Calculated properties

With DFT-PBEsol, we obtain for aluminium antimonide (pressure: 1 GPa) a Poisson's ratio from the Hill-averaged bulk and shear moduli of 0.285, a polycrystalline longitudinal sound velocity of 4.752 km s⁻¹, an aggregate shear-wave velocity V_S of 2.606 km s⁻¹ and a θ_D^el of 282.7 K. Experiment gives AlSb (F-43m) at ambient pressure a longitudinal speed of sound of 4.91 km/s, a transverse speed of sound of 2.84 km/s and a Debye temperature of 292 K (referred to 0 K). Experiment gives AlSb (zincblende, F-43m) at ambient pressure a Poisson's ratio of 0.33. Calculations on AlBN2 in #115 (+1% equibiaxial strain in (110)) with DFT-PBEsol yield a Poisson's ratio from the Hill-averaged bulk and shear moduli of 0.221, a polycrystalline longitudinal sound velocity of 12.10 km s⁻¹, an aggregate shear-wave velocity V_S of 7.239 km s⁻¹ and a θ_D^el of 1185 K. With DFT-PBEsol, we obtain for lithium fluoride (pressure: 10 GPa) a Poisson's ratio from the Hill-averaged bulk and shear moduli of 0.235, a polycrystalline longitudinal sound velocity of 8.445 km s⁻¹, an aggregate shear-wave velocity V_S of 4.970 km s⁻¹ and a θ_D^el of 849.0 K. When LiF (Fm-3m) at ambient pressure is measured, the Poisson's ratio is 0.23 (polycrystal, 298 K), the longitudinal speed of sound is 7.16 km/s, the transverse speed of sound is 4.29 km/s (298 K) and the Debye temperature is 740 K (0 K, calorimetric, low-temperature heat capacity). Calculations on elemental barium in #229 with DFT (LDA) yield a Poisson's ratio from the Hill-averaged bulk and shear moduli of 0.233. Experiment gives Ba (Im-3m) a Poisson's ratio of 0.276 (bcc (A2)).